First-principles data

AlI3_ads → AlI2_ads + I_ads on aluminum-terminated Ni2Al3(10-11) was studied in rev-vdW-DF2 (remark: it probably has a faster way to split), where its Al-I distance in the transition state (breaking bond) equals 3.53 Å, its magnitude of the transition state's imaginary frequency (rigid slab) equals 85 cm-1, its net Bader charge on the adsorbate in the transition state equals -1.39 e and its zero-point correction to the forward barrier equals -0.01 eV.
the reaction AlI3* → AlI2* + I* on Al/Ir-terminated IrAl(110) precovered with 15.6 Ir per nm² (1.02 nm² cell) was studied in rev-vdW-DF2, where its Al-I distance in the transition state (breaking bond) equals 3.63 Å, its magnitude of the transition state's imaginary frequency (rigid slab) equals 20 cm-1, its net Bader charge on the adsorbate in the transition state equals 1.12 e and its zero-point correction to the forward barrier equals -0.01 eV.